DFT results

According to GGA-PBEsol, silver incorporated on the platinum sublattice (AgPt) in tetragonal PtAu$_2$Cu$_4$ (I4/mmm) (1 in 4) has a density of states within about 0.4 eV of the Fermi level of 0.327 states/eV per atom. At the N12 level, rhenium incorporated on the germanium sublattice (ReGe) in lithium niobate-type zinc metagermanate (1 in 8) (remark: doubtful: differences from other cells or methods may come from unequal k-meshes, smearings or other settings) shows a largest spin moment on one atom of 2.115 μB. According to BEEF-vdW, a tetragonal Pt$_4$NiAg(110) slab (P4/mmm) (5.8 Å film) (remark: doubtful: it includes the strain energy of another functional's geometry) has a surface energy of 1.72 J/m2. According to HSE06 hybrid DFT, monoclinic Ag$_2$Al$_2$STe$_3$ (C2) has a formation energy of -0.58 eV/atom.